First-principles data

hcp Ru; r²SCAN; lattice constant a 2.705 Å; unit cell dimension c 4.257 Å; theoretical density 12.44 g/cc; average distance from each atom to its closest neighbor 2.640 Å; shortest nearest-neighbor distance 2.640 Å [lab value: a = 2.706, c = 4.282 Å (hcp, 293 K), density 12.3 g/cm³ (hexagonal, 298 K)]